{"compound": "CsScCdBr6", "space_group": "P312", "system": "sulfur-on-bromine substitution, on 1 of 18 sublattice sites", "method": "r2SCAN+rVV10", "net spin moment of the cell [μB]": 1, "largest spin moment on one atom [μB]": 0.617}
{"compound": "delafossite CuAlO2", "space_group": "R-3m", "system": "Re substituting for Cu, 1 in 16", "method": "DFT-r2SCAN", "net spin moment of the cell [μB]": 4}
{"compound": "BaPb2C2O6F2", "space_group": "R-3m", "system": "indium-on-lead substitution, on 1 of 8 sublattice sites", "method": "r2SCAN+D3(BJ)", "net spin moment of the cell [μB]": 1}
{"compound": "paratellurite (TeO2)", "system": "tungsten-on-tellurium substitution, on 1 of 8 sublattice sites", "method": "SCAN+rVV10", "net spin moment of the cell [μB]": 2, "largest spin moment on one atom [μB]": 1.428}
{"compound": "RhCo2Ni3Al6", "space_group": "P4mm", "system": "gallium-on-aluminum substitution (site 4 of 6), on 1 of 24 sublattice sites", "method": "DFT-r2SCAN", "remark": "doubtful", "net spin moment of the cell [μB]": 4.699}
{"compound": "MgTe", "space_group": "R3m", "system": "chlorine-on-tellurium substitution (site 3 of 3), on 1 of 12 sublattice sites", "method": "DFT (LDA)", "remark": "doubtful", "net spin moment of the cell [μB]": 0.104, "largest spin moment on one atom [μB]": 0.004}
{"compound": "gamma-GaSe", "system": "molybdenum-on-selenium substitution (site 2 of 2), on 1 of 14 sublattice sites", "method": "r2SCAN+rVV10", "remark": "doubtful: the moment doesn't fit the electron count, so bands are partly filled on this k-mesh", "net spin moment of the cell [μB]": 2.458, "largest spin moment on one atom [μB]": 2.166}
{"compound": "NaSrVF6", "space_group": "P312", "system": "neutral strontium self-interstitial, 27-atom supercell", "method": "DFT-PBEsol", "net spin moment of the cell [μB]": 8, "largest spin moment on one atom [μB]": 2.088}
{"compound": "In4P2AsSb", "space_group": "Pm", "system": "neutral phosphorus vacancy defect (site 4 of 4), 32-atom supercell", "method": "r2SCAN+D4", "remark": "doubtful", "net spin moment of the cell [μB]": 0.444, "largest spin moment on one atom [μB]": 0.046}
{"compound": "layered LiCrO2", "system": "nitrogen-on-oxygen substitution, on 1 of 14 sublattice sites", "method": "mBJ", "remark": "not the ground state", "net spin moment of the cell [μB]": 20, "largest spin moment on one atom [μB]": 2.723}
{"compound": "zircon GdVO4", "system": "europium-on-gadolinium substitution, on 1 of 6 sublattice sites", "method": "DFT-r2SCAN", "net spin moment of the cell [μB]": 41, "largest spin moment on one atom [μB]": 6.934}
{"compound": "MgCdSe2", "space_group": "P-4m2", "system": "antimony-on-selenium substitution, on 1 of 16 sublattice sites", "method": "PBEsol+D3(BJ)", "net spin moment of the cell [μB]": 0.998, "largest spin moment on one atom [μB]": 0.229}
{"compound": "KNbO3", "space_group": "Pm", "system": "hafnium-on-potassium substitution, on 1 of 6 sublattice sites", "method": "DD-r2SCANH", "remark": "doubtful", "net spin moment of the cell [μB]": 0.000, "largest spin moment on one atom [μB]": 0.000}
{"compound": "α-NiMoO4", "system": "tantalum-on-nickel substitution (site 1 of 2), on 1 of 4 sublattice sites", "method": "r2SCAN+rVV10", "net spin moment of the cell [μB]": 7, "largest spin moment on one atom [μB]": 1.647}
{"compound": "Y2Sc3InN6", "space_group": "Pmm2", "system": "neutral yttrium vacancy defect (site 1 of 2), 24-atom supercell", "method": "r2SCAN-L", "remark": "doubtful: the moment doesn't fit the electron count, so bands are partly filled on this k-mesh", "net spin moment of the cell [μB]": 2.385, "largest spin moment on one atom [μB]": 0.281}
{"compound": "GdBiO3", "space_group": "Cm", "system": "neutral oxygen vacancy defect (site 4 of 4), 30-atom supercell", "method": "DFT-PBEsol", "net spin moment of the cell [μB]": 42, "largest spin moment on one atom [μB]": 6.847}
{"compound": "LuGaB2O5N", "space_group": "P1", "system": "well-separated dopants", "method": "vdW-DF-C09", "net spin moment of the cell [μB]": 2, "largest spin moment on one atom [μB]": 0.685}
{"compound": "Li2FeBr4", "space_group": "Cmmm", "system": "neutral Br vacancy (4-fold site), 28-atom cell", "method": "optPBE-vdW", "net spin moment of the cell [μB]": 15, "largest spin moment on one atom [μB]": 3.353}
{"compound": "GeO", "system": "aluminum-on-germanium substitution in a sheet, doped with 25% aluminum", "method": "SCAN+rVV10", "net spin moment of the cell [μB]": 1, "largest spin moment on one atom [μB]": 0.169}
{"compound": "HfZr2TiS8", "system": "neutral S vacancy (site 8 of 8) in a sheet, 36-atom cell", "method": "vdW-DF2", "remark": "doubtful", "net spin moment of the cell [μB]": 0.121, "largest spin moment on one atom [μB]": 0.061}
{"compound": "In3AlAs4", "space_group": "Cm", "system": "iron-on-aluminum substitution (site 2 of 2), on 1 of 6 sublattice sites", "method": "DFT (LDA)", "remark": "doubtful: the moment doesn't fit the electron count, so bands are partly filled on this k-mesh", "net spin moment of the cell [μB]": 4.571, "largest spin moment on one atom [μB]": 3.194}
{"compound": "ilmenite NiTiO3", "system": "molybdenum-on-titanium substitution, doped with 12.5% molybdenum", "method": "DFT-r2SCAN", "remark": "not the ground state; doubtful", "net spin moment of the cell [μB]": 14, "largest spin moment on one atom [μB]": 1.656}
{"compound": "K2Na2SSe", "space_group": "P4mm", "system": "neutral hydrogen interstitial defect, 24-atom supercell", "method": "PBEsol+D3(BJ)", "net spin moment of the cell [μB]": 1, "largest spin moment on one atom [μB]": 0.196}
{"compound": "Hg2NiTeO6", "space_group": "R-3", "system": "neutral oxygen vacancy defect, 40-atom supercell", "method": "BEEF-vdW", "remark": "not the ground state", "net spin moment of the cell [μB]": 8, "largest spin moment on one atom [μB]": 1.587}
{"compound": "Hg5SSeTe3", "space_group": "Cm", "system": "chlorine-on-tellurium substitution (site 3 of 3), on 1 of 9 sublattice sites", "method": "B3LYP", "remark": "doubtful", "net spin moment of the cell [μB]": 0.000, "largest spin moment on one atom [μB]": 0.000}
{"compound": "wolframite-type ScNbO4", "space_group": "P2/c", "system": "lead-on-niobium substitution, on 1 of 4 sublattice sites", "method": "DFT-r2SCAN", "net spin moment of the cell [μB]": 1, "largest spin moment on one atom [μB]": 0.152}
{"compound": "Zn2SnSi2O8", "space_group": "C2/m", "system": "neutral silicon vacancy defect, 26-atom supercell", "method": "PBEsol+D3(BJ)", "net spin moment of the cell [μB]": 3.982, "largest spin moment on one atom [μB]": 0.805}
{"compound": "OsCl4", "space_group": "Cmmm", "system": "V substituting for Os, 1 in 6", "method": "r2SCAN+D3(BJ)", "net spin moment of the cell [μB]": 1, "largest spin moment on one atom [μB]": 1.195}
{"compound": "YSc5InN7", "space_group": "R3m", "system": "lead-on-scandium substitution (site 2 of 5), on 1 of 15 sublattice sites", "method": "DFT-r2SCAN", "net spin moment of the cell [μB]": 1, "largest spin moment on one atom [μB]": 0.199}
{"compound": "M'-YTaO4", "space_group": "P2/c", "system": "tin-on-yttrium substitution, on 1 of 4 sublattice sites", "method": "DFT (LDA)", "remark": "doubtful", "net spin moment of the cell [μB]": 0.263, "largest spin moment on one atom [μB]": 0.091}
{"compound": "isoferroplatinum (FePt3)", "system": "hafnium-on-platinum substitution, on 1 of 24 sublattice sites", "method": "BEEF-vdW", "remark": "not the ground state; doubtful", "net spin moment of the cell [μB]": 32.19}
{"compound": "chalcopyrite MgSiAs2", "space_group": "I-42d", "system": "Ag substituting for Si, 1 in 16", "method": "vdW-DF2", "remark": "doubtful: the moment doesn't fit the electron count, so bands are partly filled on this k-mesh", "net spin moment of the cell [μB]": 2.74, "largest spin moment on one atom [μB]": 0.215}